{"formula": "jadeite-type NaAlGe2O6", "sg": "C2/c", "xc": "G₀W₀@r²SCAN", "computed smallest vertical QP gap minus fundamental QP gap (G₀W₀ without e–h interaction) [eV]": 0.27}
{"formula": "La3TiAs5", "sg": "P63/mcm", "xc": "DFT-PBE", "crystal density [g/cm^3]": 6.64, "formation energy ΔEcp relative to the most competing phases [meV per atom]": 0, "cohesive energy Ec [eV per atom]": 4.91, "density of states at the Fermi level [per eV per atom]": 0.24}